DD-PBE0 on HSE06 geometries predicts that the La_Hf-Ta_Hf complex in HfZrO4 (Pc) (polar orthorhombic phase, Hf and Zr in alternate (001) planes, charge +1, spin 1/2, about C1 symmetry, nucleus: Zr with 7 O at 2.03 to 2.29 Å, 4.03 Å from the atom with the most spin) (remark: a lower, rearranged state exists; the isotropic part is numerically unsure by about 3 MHz; the isotropic part lacks core polarization) has an isotropic ⁹¹Zr hyperfine coupling a of -13.8 MHz. PBEsol on HSE06 geometries predicts that Rh on Zr's site in monoclinic ZrO2 (P21/c) (charge -2, spin 1/2, about C1 symmetry, nucleus: Zr with 7 O at 1.98 to 2.27 Å, 3.26 Å from the atom with the most spin) (remark: hardly checked against measurements for such a metal; this charge is never the stable one; the isotropic part is numerically unsure by about 3 MHz; the isotropic part lacks core polarization) has an isotropic ⁹¹Zr hyperfine coupling a of 2.60 MHz.